Computed values

Compound & Case & Method & Remark & Transition-state energy relative to the isolated neutral site and gas-phase H$_{2}$ [eV] & Final-state energy, E$_{FS}$, with the bare neutral site and H$_{2}$ in the gas phase as the energy zero [eV] \\
\hline
V_O near the a-HfO$_{2}$/a-SiO$_{2}$ interface & 0.3 Å into the amorphous HfO2 from interface 1, total charge 0, reaction: the O vacancy + H2 → 2 H on its cations & RPBE & one path at one site in one model; the H2 is bound to the site; not checked against measurements & 1.20 & -0.03 \\